First-principles data

a Si dangling bond (backed by two Si and one O) near the interface of HfO2 on Si(001) (0.4 Å into the Si from interface 1, the upper (001) face of Si against HfO2, total charge 0, reaction: Si-H + NH3 → Si-NH2 + H2) was studied in HSE06 (remark: one path at one site in one model; not checked against measurements), where its initial-state energy EIS referenced to the isolated neutral passivated dangling bond and NH3(g) equals 0.43 eV and its saddle-point energy measured from the neutral passivated site and a gas-phase NH3 molecule at infinite separation equals 1.88 eV.
Within HSE06, a dangling bond on an As atom back-bonded to one As, one Ga and one In, near the interface between Al2O3 and In0.5Ga0.5As(001) terminated by As (1.3 Å into the In0.5Ga0.5As from interface 1, the upper As-terminated (001) face of In0.5Ga0.5As against Al2O3, total charge 0, reaction: As-H + NH3 → As-NH2 + H2) (remark: one path at one site in one model; may include a change elsewhere in the stack; not checked against measurements) is found to have an initial-state energy EIS referenced to the isolated neutral passivated dangling bond and NH3(g) of -0.49 eV, a saddle-point energy measured from the neutral passivated site and a gas-phase NH3 molecule at infinite separation of 1.69 eV and a FS energy vs. lone neutral passivated center and NH3(g) of 0.69 eV.